| compound | symmetry | system | functional | remark | result | experimental value |
|---|---|---|---|---|---|---|
| FeIS₂ | No. 12 | - | PBEsol+DMFT | - | largest lasting moment of a d shell in the paramagnet 0.564 μB; largest instantaneous moment of a d shell 1.651 μB; mass enhancement of the quasiparticles 1.546 | - |
| CdMg₇S₆Se₂ | No. 156 | +3% biaxial (0001) strain at constant perpendicular cell length | HSEsol | - | theoretical band gap 3.14 eV | - |
| Cl₆GeMn₂ | No. 12 | - | rVV10 | - | lowest optical phonon at the zone centre (negative if imaginary) 43.45 cm⁻¹ | - |
| scandium phosphide (ScP) | No. 221 | - | DFT-r2SCAN | doubtful | mean Fermi velocity 3.403 10⁵ m/s | - |
| AsCoS₃ | No. 12 | - | PET-OMat-S (machine-learned potential) | doubtful: it includes the strain energy of another functional's geometry | formation energy -0.14 eV/atom | - |
| Ti3Co5 | Cmmm | +1% uniaxial strain along [001] | DFT-r2SCAN | - | density of states within about 0.2 eV of the Fermi level 0.558 states/eV per atom; spin polarisation near the Fermi level 4.52 %; largest spin moment on one atom 1.267 μB | - |
| FeP3O7 | C2221 | - | HSE12 | not the ground state; doubtful | theoretical band gap 0.00 eV | - |
| Hf2Ni2AlAs | I-42d | -1% uniaxial strain along [001] | evGW@r2SCAN | - | theoretical smallest direct gap 1.190 eV | - |
| beta-cristobalite-type GeO2 | I-42d | - | PET-MAD-S 1.6 (machine-learned potential) | - | shear modulus (Hill average) 20.20 GPa; Young's modulus (Hill average) 48.97 GPa; elastic constant C11 64.98 GPa; elastic constant C12 -9.29 GPa; elastic constant C13 24.14 GPa; elastic constant C33 55.16 GPa | GeO2 (amorphous, vitreous): Young's modulus = 43.3 GPa (298 K); GeO2 (tetragonal, P42/mnm): shear modulus = 150 GPa |
| AgAl₅MoNb | No. 25 | - | DFT-HSE06 | - | density of states within about 0.2 eV of the Fermi level 0.245 states/eV per atom | - |
| Co₂Ge₂LaZr | No. 164 | - | DFT-HSE06 | - | theoretical band gap 0.00 eV | - |
| ZrIn6 | Fm-3m | - | DFT-PBEsol | - | bulk modulus 61 GPa | - |